First-principles data

Task: estimate the r²SCAN+rVV10 result for the AbC AcB structure of the antiparallel (AP) bilayer with MgBr2 above SnSe2 (stacking written from the bottom layer up, anion sites capitalized, lattice mismatch fully accommodated by strain) (remark: not checked against measurements).
Answer: van der Waals gap (distance between facing atomic planes) 3.290 Å, potential step (top vacuum minus bottom vacuum) 117.2 mV, rigid-layer shear mode frequency 13.9 cm^-1, out-of-plane rigid-layer mode frequency 28.2 cm^-1 and electron transfer from the bottom layer to the top layer -3.11 ×10¹² cm⁻²

Task: estimate the r²SCAN+rVV10 result for a bilayer of WSiGeN4 (N-Si-N-W-N-Ge-N from the bottom) in AbBcBbA BcCaCcB stacking (stacking sequence read from the bottom up, capital letters denote anions).
Answer: van der Waals gap (distance between facing atomic planes) 2.935 Å, rigid-layer shear mode frequency 14.9 cm^-1 and out-of-plane rigid-layer mode frequency 27.2 cm^-1

Q: What does rev-vdW-DF2 give for a two-layer slab of CdI2-type PbBr2 stacked parallel as AbC AbC (stacking sequence read from the bottom up, capital letters denote anions) (remark: not checked against measurements; sensitive to the choice of valence shells)?
A: The van der Waals gap (distance between facing atomic planes) is 2.942 Å.

Q: What does r²SCAN+rVV10 give for R-type (parallel) bilayer GaS with the stacking sequence AbbA BccB (biaxial strain ε = +4%, site order: bottom to top, uppercase = anion) (remark: not checked against measurements)?
A: The van der Waals gap (distance between facing atomic planes) is 3.120 Å, the potential step (top vacuum minus bottom vacuum) is 4.5 mV, the rigid-layer shear mode frequency is 17.8 cm^-1, the out-of-plane rigid-layer mode frequency is 31.0 cm^-1, the mean on-site electrostatic potential of the top layer with respect to that of the bottom layer is 3.3 mV and the electron transfer from the bottom layer to the top layer is 0.33 ×10¹² cm⁻².